Computed values

Formula & Space group & Case & Theory & Remark & A$_{iso}$(²⁹Si) [MHz] & b(²⁹Si) (A∥ = a + 2b) [MHz] \\
\hline
4H-silicon carbide & - & C monovacancy next to a Si monovacancy, 4H polytype, charge -3, spin 1/2, on the hexagonal site of C and the quasi-cubic site of Si, about Cs symmetry, nucleus: Si with 4 C at 1.87 to 1.89 Å, 3.03 Å from the atom with the most spin & PBEsol on HSE06 geometries & the isotropic part lacks core polarization & -21.1 & -1.54 \\
silicon-I & - & vanadium interstitial, charge 0, spin 5/2, about Td symmetry, nucleus: Si with 4 Si at 2.35 to 2.36 Å, 5.95 Å from the atom with the most spin, mean of 12 alike & HSE06 hybrid DFT & the ground state is unsure; the isotropic part lacks core polarization & -3.82 & -0.15 \\
Si2N2O & Cmc21 & N on O's site, charge 0, spin 1/2, about Cs symmetry, nucleus: Si with 1 O at 1.62 Å and 3 N at 1.72 to 1.73 Å, 3.87 Å from the atom with the most spin, mean of 2 alike & HSE06 hybrid DFT & the isotropic part lacks core polarization & 1.28 & -0.30 \\
quartz (silicon dioxide) & No. 154 & Y atom occupying a Si lattice site, charge 0, spin 1/2, about C1 symmetry, nucleus: Si with 4 O at 1.60 to 1.61 Å, 3.53 Å from the atom with the most spin & PBEsol on HSE06 geometries & the isotropic part lacks core polarization & 2.29 & -0.46 \\
beta-silicon nitride & No. 176 & native Si interstitial, charge -3, spin 1/2, about C3h symmetry, nucleus: Si with 3 Si at 2.34 Å, part of the defect and with the most spin & PBEsol on HSE06 geometries & the isotropic part lacks core polarization & -44.2 & -67.0 \\
zincblende SiGe & No. 216 & native Si interstitial, an ordered alloy, charge +1, spin 1/2, about C1 symmetry, nucleus: Si with 1 Si at 2.34 Å and 3 Ge at 2.40 to 2.41 Å, 3.39 Å from the atom with the most spin & r2SCAN on HSE06 geometries & this charge is never the stable one; sensitive to the k-mesh; the isotropic part lacks core polarization & -31.4 & -1.50 \\